Computed values

GGA-PBEsol run on 4H-silicon carbide (space group No. 186), B at an interstitial site (B_i), 4H, q = +3 (remark: from a small supercell, whose images affect the defect strongly) finished: minimum boron–carbon separation r_min = 1.73 Å, k_stretch(B–C) for the nearest C = 2.9 eV/Å², 2nd to 4th shortest B–C interatomic distance = 1.76 Å, bond-stretching force constant between boron and each of its 2nd to 4th closest carbon atoms = 1.5 eV/Å², B-Si bond length (6 nearest Si atoms) = 2.31 Å, B–Si stretching force constant for the 6 nearest Si neighbors = 5.3 eV/Å²